orthorhombic Ga2SiO5 (Pnnm) ((010) plane strained biaxially by -0.5%) was studied in PBE (remark: doubtful), where its hole eff. mass (directional harmonic avg.) equals 4.428 m0. B1 BaTe (+2.4% uniaxial strain parallel to [001]) was studied in PBE, where its static dielectric constant κ equals 14.0. rhombohedral Ge2SeTe (R-3m) (pressure: 1.5 GPa) was studied in PBE, where its volume per atom equals 24.2 A^3/atom. Within PET-MAD-S 1.6 (machine-learned potential), trigonal InScN2 (P3m1) is found to have a G_H of 47.41 GPa, a modulus of elasticity (Hill average) of 127.1 GPa, a C11 of 220.9 GPa, a C12 of 115.8 GPa, a C13 of 105.9 GPa and a C33 of 139.6 GPa. hexagonal Ir2Si (P6_3/mmc) (pressure: 20 GPa) was studied in r²SCAN, where its volume per atom equals 12.9 A^3/atom. Within r²SCAN, Pb2ZrTiO6 (P4/mmm) (remark: doubtful: it includes the strain energy of another functional's geometry) is found to have a formation energy of -2.62 eV atom⁻¹. Within PBEsol, hexagonal FeCrB4 (P-6m2) (-1% uniaxial strain parallel to [1-100]) is found to have an a-axis length of 2.758 Å, a length of lattice vector c of 6.931 Å, a ρ of 5.455 g/cc, an average nearest-neighbour interatomic distance of 1.865 Å, a minimum first-shell coordination distance d_min of Cr of 2.123 Å and a longest center-to-vertex distance in the Cr coordination polyhedron of 2.129 Å. Ti3Mo3Co7 (R3m) was studied in MACE-MPA-0 (machine-learned potential), where its lowest Γ-point phonon frequency excluding acoustic modes (imaginary reported as negative) equals 71.50 1/cm. Within PBE, tetragonal PbFe4Ge6 (I-42m) is found to have a volume per atom of 15.9 A^3/atom. wurtzite CdS ((10-10) plane strained biaxially by +1%) was studied in SevenNet-l3i5+D3(BJ) (machine-learned potential), where its lowest Γ-point phonon frequency excluding acoustic modes (imaginary reported as negative) equals 34.43 1/cm. Within PBE, NaCl-type InTe (pressure: 6 GPa) (remark: without LO-TO splitting) is found to have a highest optical phonon frequency at Γ of 110 1/cm. Within SevenNet-l3i5 (machine-learned potential), hexagonal AgK5Se3 (P-62m) is found to have a lowest Γ-point phonon frequency excluding acoustic modes (imaginary reported as negative) of 28.36 1/cm.